Calculated properties

Formula & Symmetry & Case & Method & Remark & Bulk modulus K [GPa] & measured \\
\hline
rhombohedral Sc$_{2}$AlCo$_{3}$ & R-3m, rhombohedral & with the lattice vectors of Sc$_{2}$FeCo$_{3}$ & DFT (r2SCAN) & - & 152 & - \\
TaNi & Pm-3m & - & EAM (force field) & doubtful: the cell is unstable against strain in DFT & 157 & - \\
monoclinic Pb$_{2}$CdO$_{2}$I$_{2}$ & C2/m, monoclinic & - & vdW-DF-cx & - & 40 & - \\
Cd2MnO3 & P-3m1 & - & PET-OMat-S (machine-learned potential) & - & 129 & - \\
Ba2Zr2N5 & P4/mmm & - & SevenNet-0 (machine-learned potential) & - & 97 & - \\
orthorhombic Na$_{2}$CdBr$_{4}$ & Cmmm, orthorhombic & - & SevenNet-l3i5 (machine-learned potential) & - & 15 & - \\
Ba2BiI & R-3m & - & DFT (PBEsol) & - & 21 & - \\
rhombohedral Rh$_{3}$Ni$_{2}$ & R-3m, rhombohedral & - & SevenNet-l3i5 (machine-learned potential) & - & 260 & - \\
CdSnF6 & R-3 & - & DFT (PBEsol) & - & 14 & - \\
tetragonal LaAgSe & P4/nmm, tetragonal & - & PET-MAD-S 1.6 (machine-learned potential) & - & 34 & - \\
monoclinic Ru$_{3}$Cu$_{2}$Al$_{5}$ & P2/m, monoclinic & - & PET-OMat-S (machine-learned potential) & - & 162 & - \\
Gd2O3 & P63/mmc & - & MACE-MPA-0+D3(BJ) (machine-learned potential) & - & 123 & Gd2O3 (cubic C-type, Ia-3): bulk modulus = 188 GPa (pressure derivative fixed at 4) \\
rhombohedral Co$_{5}$Pt$_{2}$Ni & R3m, rhombohedral & - & EAM (force field) & - & 185 & - \\
MgIn2Se4 & P-42m & - & PET-OMat-S (machine-learned potential) & - & 29 & - \\
rhombohedral W$_{3}$Co$_{3}$Al$_{2}$ & R32, rhombohedral & - & MACE-MPA-0 (machine-learned potential) & - & 233 & - \\
tetragonal ZrIr$_{2}$Pd & P4/mmm, tetragonal & - & DFT (r2SCAN) & - & 254 & - \\
monoclinic PtV$_{2}$SnS$_{8}$ & P2/m, monoclinic & - & r2SCAN+D3(BJ) & - & 44 & - \\
trigonal Mg$_{6}$Co$_{2}$Ag & P-3m1, trigonal & - & MACE-MPA-0 (machine-learned potential) & - & 59 & - \\
orthorhombic RhAgPtNiAl$_{4}$ & Pmmm, orthorhombic & - & PET-OMat-S (machine-learned potential) & - & 151 & - \\
rhombohedral HfZr$_{7}$C$_{4}$N & R3m, rhombohedral & - & DFT (r2SCAN) & - & 164 & - \\
tetragonal Fe$_{4}$Pt$_{3}$Ni & I4/mmm, tetragonal & - & SevenNet-l3i5 (machine-learned potential) & - & 184 & - \\
orthorhombic TaGe & Immm, orthorhombic & - & DFT (PBEsol) & - & 173 & - \\
monoclinic Ba$_{4}$Zn$_{2}$N$_{2}$AsP & Pm, monoclinic & - & MACE-MPA-0+D3(BJ) (machine-learned potential) & - & 45 & - \\
trigonal Ca$_{6}$SO$_{2}$I$_{6}$ & P-31m, trigonal & - & HSE06+D3(BJ) & - & 31 & - \\
Hg4Be3Se2Te5 & R3m & - & PET-OMAD-S (machine-learned potential) & - & 48 & - \\
rhombohedral V$_{2}$Si$_{5}$C$_{7}$ & R3m, rhombohedral & - & PET-OMat-S (machine-learned potential) & - & 199 & - \\
Ta8In & I4/mmm & - & PET-OMat-S (machine-learned potential) & - & 168 & - \\
orthorhombic TiPd$_{3}$Si$_{5}$ & Imm2, orthorhombic & - & MACE-MPA-0 (machine-learned potential) & - & 143 & - \\
tetragonal AgHg$_{2}$GaTe$_{4}$ & I-4, tetragonal & - & MACE-MPA-0 (machine-learned potential) & - & 34 & - \\
hexagonal Zr$_{2}$Ir$_{2}$SnAl & P-6m2, hexagonal & - & PET-OMAD-S (machine-learned potential) & - & 162 & - \\
NaHgPbSb & F-43m & - & vdW-DF3-opt2 & - & 36 & - \\
CdRhTe & F-43m & - & SevenNet-l3i5 (machine-learned potential) & - & 86 & - \\